DFT results

compound  theory  remark  reaction energy relative to isolated adsorbed species, without coadsorbate interactions [eV]
dissociation of adsorbed BF into adsorbed B and F on Mo(321)  optB88-vdW//rev-vdW-DF2  not checked against measurements  -0.48